First-principles data

r²SCAN+U gives KTaSb2O6(111) surface (space group #205) (remark: perhaps lowered by a distortion) a specific surface energy of 0.63 J/m².